Computed values

crystal  case  theory  remark  ionization energy [eV]
MoSe2  2D form, at the lattice parameters of MoS2  r2SCAN meta-GGA  -  5.38
CdInAlO4  2D form  TPSS  doubtful  4.81
Li3InGa2S6  sheet  DFT (PBEsol)  -  6.92
Sb2Te3  2D form, biaxial in-plane strain ε = +0.5%  HSE06@PBE  doubtful: the step to a band edge, which was taken from another method's bands, may not hold here  5.03